{"formula": "barium nickel arsenide (Ba3Ni3As4)", "sg": "C2/m, no. 12", "xc": "r²SCAN", "formation energy [eV/atom]": -0.89}
{"formula": "Ta3Ru4Ge", "sg": "Im-3m", "xc": "PBEsol", "formation energy [eV/atom]": -0.24}
{"formula": "platinum hafnium nitride (PtHf4N3)", "sg": "P63/mmc, no. 194", "xc": "PBEsol", "formation energy [eV/atom]": -1.59}
{"formula": "CaCu5-type Ni5La", "xc": "r²SCAN", "formation energy [eV/atom]": -0.23, "measured": "formation enthalpy = -161.4 kJ/mol (298 K, Al solution calorimetry)"}
{"formula": "titanium vanadium nitride (Ti3V2N5)", "sg": "P63/mmc, no. 194", "xc": "r²SCAN", "formation energy [eV/atom]": -1.67}
{"formula": "YAlMoN4", "sg": "I222", "xc": "r²SCAN", "formation energy [eV/atom]": -0.81}
{"formula": "tungsten copper arsenide (WCu3As4)", "sg": "Cm, no. 8", "xc": "r2SCAN+rVV10", "formation energy [eV/atom]": 0.02}
{"formula": "yttrium tungsten nitride (Y2WN4)", "sg": "P21/c, no. 14", "xc": "r²SCAN", "formation energy [eV/atom]": -1.44}
{"formula": "WOI2", "sg": "P42/mmc, no. 131", "xc": "r2SCAN+rVV10", "formation energy [eV/atom]": -0.78}
{"formula": "lanthanum manganese silicide (LaMnSi)", "sg": "P4/nmm, no. 129", "xc": "r²SCAN", "formation energy [eV/atom]": -0.61}
{"formula": "CaCu2Co2AuGe2O12", "sg": "Pnnn", "xc": "HSE06", "formation energy [eV/atom]": -1.23}
{"formula": "calcium iron gallium oxide (Ca2FeGaO5)", "sg": "Ima2, no. 46", "xc": "r²SCAN", "formation energy [eV/atom]": -2.53}
{"formula": "In2CuNiCo2Sc2", "sg": "P-4m2, no. 115", "xc": "r²SCAN", "formation energy [eV/atom]": -0.33}
{"formula": "manganese palladium silicide (Mn13Pd7Si)", "sg": "Imm2, no. 44", "xc": "r²SCAN", "formation energy [eV/atom]": -0.36}
{"formula": "tin bismuth fluoride (Sn2BiF)", "sg": "P1, no. 1", "xc": "r2SCAN+rVV10", "formation energy [eV/atom]": -0.86}
{"formula": "FePdF4", "sg": "Cmmm", "xc": "r2SCAN+U", "formation energy [eV/atom]": -1.97}
{"formula": "LaCu2InO5", "sg": "I4/mcm", "xc": "r²SCAN", "formation energy [eV/atom]": -1.76}
{"formula": "strontium aluminum iridium sulfide (Sr2AlIrS5)", "sg": "Pnma, no. 62", "xc": "r²SCAN", "formation energy [eV/atom]": -1.44}
{"formula": "rhenium technetium osmium germanide (Re3Tc5OsGe)", "sg": "Pm, no. 6", "xc": "r²SCAN", "formation energy [eV/atom]": -0.05}
{"formula": "CaCl2F12", "sg": "P-3, no. 147", "xc": "r²SCAN", "formation energy [eV/atom]": -1.30}
{"formula": "scandium indium nitride (Sc2InN2)", "sg": "I4/mmm, no. 139", "xc": "r²SCAN", "formation energy [eV/atom]": -1.49}
{"formula": "c-BN", "xc": "r²SCAN", "formation energy [eV/atom]": -1.30, "measured": "formation enthalpy = -266.1 kJ/mol (cubic (c-BN), 298 K)"}
{"formula": "iron arsenide (Fe3As2)", "sg": "P-6m2, no. 187", "xc": "r2SCAN+rVV10", "formation energy [eV/atom]": -0.01}
{"formula": "ZnCu2GeS4", "sg": "P-42m, no. 111", "xc": "r²SCAN", "formation energy [eV/atom]": -0.55}
{"formula": "In13P11S3", "sg": "P3", "xc": "r2SCAN+rVV10", "formation energy [eV/atom]": -0.40}
{"formula": "RuNF2", "sg": "P-1, no. 2", "xc": "r2SCAN+rVV10", "formation energy [eV/atom]": -1.30}
{"formula": "barium magnesium vanadium fluoride (BaMgVF6)", "sg": "C2/c, no. 15", "xc": "r2SCAN+U", "formation energy [eV/atom]": -3.68}
{"formula": "gadolinium iron silicide (GdFe3Si2)", "sg": "P6/mmm, no. 191", "xc": "r²SCAN", "formation energy [eV/atom]": -0.41}
{"formula": "gold scandium ruthenium oxide (Au2ScRuO6)", "sg": "Pmma, no. 51", "xc": "r²SCAN", "formation energy [eV/atom]": -1.31}
{"formula": "platinum gold zirconium oxide (PtAu2ZrO5)", "sg": "Pm, no. 6", "xc": "r²SCAN", "formation energy [eV/atom]": -1.40}
{"formula": "Ag2Cu3O6", "sg": "P-1", "xc": "r²SCAN", "formation energy [eV/atom]": -0.46}
{"formula": "thallium molybdenum oxide (Tl2MoO6)", "sg": "P21/c, no. 14", "xc": "r²SCAN", "formation energy [eV/atom]": -1.36}